First-principles data

| Formula | Case | Functional | Remark | Result |
|---|---|---|---|---|
| MoO2Br2 + HCHO → Mo(HCOO)(OH)Br2 (addition, gas phase) | - | ωB97M-V//ωB97X-D3(BJ) | not checked against measurements | reaction enthalpy at 298 K -71.5 kJ/mol; Gibbs energy of reaction at 100 °C and 1 bar -17.9 kJ/mol; Gibbs energy of reaction at 200 °C and 1 bar -3.2 kJ/mol; Gibbs energy of reaction at 300 °C and 1 bar 11.4 kJ/mol; Gibbs energy of reaction at 400 °C and 1 bar 25.8 kJ/mol |
| gas-phase reaction Zr(NMe2)(OMe)3 → ZrH(OMe)3 + MeN=CH2 | - | PBE0-D3(BJ) | not checked against measurements | reaction enthalpy at 298 K 196.8 kJ/mol; reaction entropy at 298 K and 1 bar 155 J/(mol K) |
| the gas-phase reaction RhCl(PF3)2 + SiH4 → RhH(PF3)2 + SiH3Cl | - | PBE0-D3(BJ) | not checked against measurements | reaction enthalpy at 298 K 12.9 kJ/mol; reaction entropy at 298 K and 1 bar 20 J/(mol K) |
| the gas-phase reaction Mo(MeCp)(CO)(NO) + SiH3OH → MoH(OSiH3)(MeCp)(CO)(NO) | second reactant: a molecular model of a lone silanol, in its smallest model; surface modeled: silica | PW6B95-D3(BJ)//ωB97X-D3(BJ) | not checked against measurements | reaction enthalpy at 298 K -103.9 kJ/mol |
| the gas-phase reaction Si(CH3)3(OH) → C2H6 + Si(CH3)(OH) | - | RPBE//PBE0-D3(BJ) | not checked against measurements | reaction enthalpy at 298 K 194.0 kJ/mol |
| ligand redistribution Rh(CH2CHCH2)3(g) + AlCl3(g) → Rh(CH2CHCH2)2Cl(g) + Al(CH2CHCH2)Cl2(g) | - | ωB97M-V//ωB97X-D3(BJ) | not checked against measurements | reaction enthalpy at 298 K 92.9 kJ/mol; Gibbs energy of reaction at 100 °C and 1 bar 76.2 kJ/mol; Gibbs energy of reaction at 200 °C and 1 bar 72.4 kJ/mol; Gibbs energy of reaction at 300 °C and 1 bar 68.9 kJ/mol; Gibbs energy of reaction at 400 °C and 1 bar 65.4 kJ/mol |
| the gas-phase reaction MoCl5 + B(OH)(OSiH3)2 → Mo(OB(OSiH3)2)Cl4 + HCl | second reactant: a molecular model of boron's hydroxyl; surface modeled: silica | PW6B95-D3(BJ)//ωB97X-D3(BJ) | not checked against measurements | reaction enthalpy at 298 K -13.2 kJ/mol |
| the gas-phase ligand exchange Pt(acac)2 + BH3 → PtH(acac) + BH2OC(CH3)(CHC(CH3)(O)) | acac: acetylacetonate | r²SCAN-D4//ωB97X-D3(BJ) | not checked against measurements | reaction enthalpy at 298 K 0.9 kJ/mol |
| gas-phase reaction AlH2(MeCp) → AlH(MeCp) + H | - | r²SCAN+rVV10//PBE0-D3(BJ) | not checked against measurements | reaction enthalpy at 298 K 318.8 kJ/mol |
| the gas-phase reaction AlH2(CH3CH(CH3)O) → AlH2(CH3) + CH3CHO | - | CCSD(T)//PBE0-D3(BJ) | not checked against measurements | reaction enthalpy at 298 K 179.1 kJ/mol |
| gas-phase protolysis Rh(cod)Cp + HCOOH → Rh(HCOO)(cod) + CpH | cod: 1,5-cyclooctadiene | PBE0-D3(BJ)//ωB97X-D3(BJ) | the same calculation in ωB97M-V missed its lab check on transition metals' reaction enthalpies | reaction enthalpy at 298 K 73.9 kJ/mol |
| gas-phase reaction Hf(MeCp)(OiPr)3 → Hf(MeCp)(OH)(OiPr)2 + propene | - | PBE0-D3(BJ) | not checked against measurements | reaction enthalpy at 298 K 80.0 kJ/mol; reaction entropy at 298 K and 1 bar 194 J/(mol K) |